formula & space group & case & theory & remark & formation enthalpy [eV] \\
\hline
trigonal ordered Ga0.75Al0.25As & P3m1 & neutral vacant Ga site (site 3 of 3), 32-atom supercell, referenced to the pure elements & LDA & doubtful & 3.2 \\
cattierite (CoS2) & - & neutral vacant S site, Co-rich environment, 24 atoms per supercell & PET-OMat-S (machine-learned potential) & - & 0.5 \\
θ-Al2Cu & - & neutral N at an interstitial site, Al-rich environment, 24 atoms per supercell & r²SCAN & doubtful & -1.4 \\
η-W3Mn3C & - & neutral vacant Mn site (12-fold site), 28-atom supercell, referenced to the pure elements & GGA-PBEsol & - & 2.5 \\
monoclinic CaMgH4 & P2_1/m & neutral vacant Ca site, 24-atom supercell, referenced to the pure elements & LDA & doubtful: it includes the strain energy of another functional's geometry & 3.5 \\
rhombohedral SiC & R3m & neutral vacant C site, biaxially strained by +2% in the (111) plane, supercell of 54 atoms, carbon-rich & rSCAN & doubtful: it includes the strain energy of another functional's geometry & 5.1 \\
GaAs & - & neutral native As interstitial, As-rich environment, 32 atoms per supercell & RPBE & doubtful: it includes the strain energy of another functional's geometry & 4.4 \\
monoclinic ordered Mg0.375Zn0.625S0.5Se0.5 & Pm & neutral O at an interstitial site, 32-atom supercell, referenced to the pure elements & revTPSS & doubtful: it includes the strain energy of another functional's geometry & -0.6 \\
Y2ScAlO6 & P-6m2 & neutral H interstitial, 30-atom cell, from the pure elements & SCAN & doubtful: it includes the strain energy of another functional's geometry & 2.3 \\
tetragonal ordered Ga0.8Al0.2As & I-4 & neutral vacant As site (next to 4 Ga), 40-atom supercell, referenced to the pure elements & AM05 & doubtful: it includes the strain energy of another functional's geometry & 3.4 \\
hexagonal CrNb3S6 & P6_322 & neutral N at an interstitial site, 40-atom supercell, referenced to the pure elements & GGA-PBEsol & - & 1.8 \\
InScAlN3 & P3m1 & neutral In-on-Sc antisite, 24-atom cell, from the pure elements & GGA-PBEsol & - & 4.7 \\